DFT (r2SCAN) predicts that TiCoSn [Pnma] has a ρ × λ (worst axis) of 35.0 ×10⁻¹⁶ Ω m².
DFT (r2SCAN) gives Mg$_8$Cu$_2$In [C2/m] a ρ × λ (worst axis) of 15.1 ×10⁻¹⁶ Ω m².
DFT (r2SCAN) predicts that Pd$_2$GaAs [P2$_1$/c] has a ρ × λ (worst axis) of 26.6 ×10⁻¹⁶ Ω m².
DFT (r2SCAN) gives La$_2$PdCuZn$_4$ [Amm2] a ρ × λ (worst axis) of 29.6 ×10⁻¹⁶ Ω m².
DFT (r2SCAN) gives BaMg5Ag2 [Immm] a ρ × λ (worst axis) of 17.5 ×10⁻¹⁶ Ω m².
DFT (r2SCAN) predicts that BaCuZnSi2 [I-4m2] has a ρ × λ (worst axis) of 17.4 ×10⁻¹⁶ Ω m².
DFT (r2SCAN) gives La2RhGe [Amm2] a ρ × λ (worst axis) of 33.4 ×10⁻¹⁶ Ω m².
DFT (r2SCAN) gives CuAg$_4$ [P4/nmm] a ρ × λ (worst axis) of 9.37 ×10⁻¹⁶ Ω m².
DFT (r2SCAN) gives La2PdCu2 [C2/m] a ρ × λ (worst axis) of 31.1 ×10⁻¹⁶ Ω m².
DFT (r2SCAN) predicts that BaRuGe$_2$ [P2$_1$/m] has a ρ × λ (worst axis) of 33.3 ×10⁻¹⁶ Ω m².
DFT (r2SCAN) predicts that Cu$_{11}$Ga$_9$ [P2/m] has a ρ × λ (worst axis) of 19.7 ×10⁻¹⁶ Ω m².
DFT (r2SCAN) predicts that Ca$_3$Ni$_2$Ga$_4$ [C2/m] has a ρ × λ (worst axis) of 40.5 ×10⁻¹⁶ Ω m².
DFT (r2SCAN) gives PdPt4Au4 [I4/mmm] a ρ × λ (worst axis) of 8.86 ×10⁻¹⁶ Ω m².
DFT (r2SCAN) gives HfZr$_2$RhAu$_2$Al$_3$ [Amm2] a ρ × λ (worst axis) of 54.5 ×10⁻¹⁶ Ω m².
DFT (r2SCAN) predicts that Ca$_4$RhSn$_8$ [Pmm2] has a ρ × λ (worst axis) of 58.2 ×10⁻¹⁶ Ω m².
DFT (r2SCAN) gives CaPt$_3$Si$_2$ [C2/m] a ρ × λ (worst axis) of 37.7 ×10⁻¹⁶ Ω m².